Computed values

compound & symmetry & case & method & remark & total magnetic moment per atom [Bohr magnetons per atom] \\
\hline
Cu2CdSnO4 & P4mm & - & r²SCAN & doubtful & 0.06 \\
V2FeAu & P4/mmm & - & GGA-PBE & - & 0.14 \\
Zn2Co6CSe & No. 123 & - & GGA-PBEsol & - & 0.44 \\
CaPbRu2O6 & I-42m & - & r²SCAN & - & 0.40 \\
Mn3PF12 & No. 229 & - & PBE+U & - & 0.88 \\
tetragonal MoNiSr2O6 & - & uniaxial strain ∥ [100]: +3% & HSE & - & 0.20 \\
Ruddlesden–Popper Mn2Ca3O7 & No. 36 & +3% strain along [001], no Poisson relaxation & mBJ & - & 0.50 \\
Pd3FeZr2 & No. 166 & - & optB86b-vdW & - & 0.25 \\
V2Ti2O7 & Ima2 & - & r²SCAN & - & 0.36 \\
VCo2Si & Fm-3m & - & AM05 & - & 0.58 \\
CrAsO4 & I-4 & - & GGA-PBE & - & 0.50 \\
Gd2EuO3 & Imm2 & +4.5% uniaxial strain along [100] & HSE03 & - & 0.00 \\
VMgO3 & No. 63 & - & r2SCAN+rVV10 & - & 0.20 \\
Mn3LiKO6 & No. 5 & P = 12 GPa & AM05 & - & 0.27 \\
Co8RuPd & No. 10 & -2% (010) biaxial strain & r²SCAN & - & 1.57 \\
Al2PtCo2 & No. 139 & cell parameters taken from Co2CuAl2 & GGA-PBE & - & 0.44 \\
VAgO2 & No. 92 & - & r²SCAN & - & 0.49 \\
ZrMn3Cs2F12 & No. 166 & - & r²SCAN & - & 0.28 \\
B1 CrN & - & - & revPBE & not the ground state & 1.31 \\
CuNi2O3 & I4/mmm & - & LDA+U & - & 0.64 \\
NiSrK2N6O12 & No. 202 & - & r²SCAN & - & 0.09 \\
TaNb2VO8 & No. 10 & uniaxial strain ∥ [100]: +2% & BLYP & doubtful & 0.19 \\
Ni6FeMn & No. 123 & P = 2.5 GPa & GGA-PBEsol & - & 1.19 \\
InGaCuO4 & R3m & - & PW91 & - & 0.14 \\
TiCoO2Br2 & - & free-standing 2D crystal & GGA-PBEsol & - & 0.50 \\
FeBC & No. 186 & - & GGA-PBEsol & - & 0.88 \\
ReSTe & No. 187 & - & PBE+D3(BJ) & - & 0.09 \\
PtNiCo2 & No. 139 & - & rSCAN & - & 1.26 \\
MnS2 & No. 58 & - & r²SCAN & not the ground state & 0.33 \\
MnAu & No. 221 & cell parameters taken from AuZn & GGA-PBE & - & 2.08 \\
Fe2Sr3O5Cl2 & No. 139 & - & GGA-PBE & - & 0.69 \\
VNb3Se4Te4 & No. 156 & - & GGA-PBE & - & 0.07 \\